DFT results

crystal	space group	case	method	bulk modulus K [GPa]
rhombohedral Cs$_4$BeP$_2$	R$\bar{3}$m	-	PBEsol	16
tetragonal In$_2$GeTe	I$\bar{4}$2d	-	PET-MAD-S 1.6 (machine-learned potential)	45
triclinic Ge$_4$S$_7$O	P1	-	SevenNet-0 (machine-learned potential)	15
Mg2HgZn3Se6	P3m1	-	PBEsol	55
rhombohedral Cd$_4$SnS$_4$Te	R3m	-	PET-OMat-S (machine-learned potential)	58
Fr2Na3Br2Cl3	Cm	-	PET-MAD-S 1.6 (machine-learned potential)	17
trigonal Li$_3$YP$_2$	P$\bar{3}$m1	-	PET-OMAD-S (machine-learned potential)	63
cubic TiNbMo$_4$	F$\bar{4}$3m	-	MACE-MPA-0 (machine-learned potential)	209
cubic VAu$_3$	Pm$\bar{3}$m	-	optB88-vdW	136
monoclinic BaAs	C2/m	-	PBEsol	37
cubic LiZrPtGa	F$\bar{4}$3m	-	PET-OMat-S (machine-learned potential)	128
tetragonal Pt$_6$AlGe	I$\bar{4}$2m	-	MACE-MPA-0 (machine-learned potential)	222
hexagonal Na$_2$ZrF$_6$	P$\bar{6}$2m	-	PET-MAD-S 1.6 (machine-learned potential)	70
Hg5SSe4	I-4m2	-	PBEsol	53
orthorhombic Ag$_2$ZnSnS$_2$Te$_2$	Fmm2	-	PET-OMAD-S (machine-learned potential)	52
tetragonal MgLaAl$_2$	P4/mmm	-	HSE06	56
tetragonal GaAl$_2$P$_2$Sb	I$\bar{4}$m2	-	PET-MAD-S 1.6 (machine-learned potential)	68
monoclinic CaInLiS$_3$	C2/m	-	PBEsol	63
CaMg2AsP	P-3m1	2 + 2 superlattice	PBEsol	57
rhombohedral MoSiC$_2$	R3m	-	PBEsol	224
cubic MgScAgNi	F$\bar{4}$3m	-	PBEsol	95
orthorhombic Cd$_3$HgSSe$_3$	Amm2	-	PBEsol	54
hexagonal V$_4$ZnC$_2$S	P$\bar{6}$m2	-	SevenNet-0 (machine-learned potential)	145
Mg3CdSe4	Cm	-	r²SCAN	51